Calculated properties

MS2 predicts that ScAlN2 (P4/mmm, No. 123) has a calculated smallest direct gap of 1.076 eV.